Calculated properties

formula & case & method & result \\
\hline
solid Zr(hmds)(C5H5)Cl2 & hypothetical P$\bar{1}$ molecular crystal with 2 formula units in the primitive cell, packing taken from the Ti analog & rev-vdW-DF2 & mean r(Zr–Cl) 2.412 Å; mean r(Zr–N) 2.042 Å; mean r(Zr–C) 2.528 Å; min. intermol. C-C dist. 3.24 Å; shortest intermolecular Cl···H distance 2.79 Å; min. intermol. H-H dist. 2.25 Å \\
solid Zr(C5Me5)(iPr-famd)Cl2 & molecular crystal, space group P212121, 4 formula units per primitive cell, an ordered model of a disordered crystal & rev-vdW-DF2 & mean r(Zr–Cl) 2.451 Å; mean r(Zr–N) 2.230 Å; mean r(Zr–C) 2.511 Å; shortest intermolecular C···H distance 2.66 Å; shortest intermolecular Cl···H distance 2.72 Å; min. intermol. H-H dist. 2.15 Å \\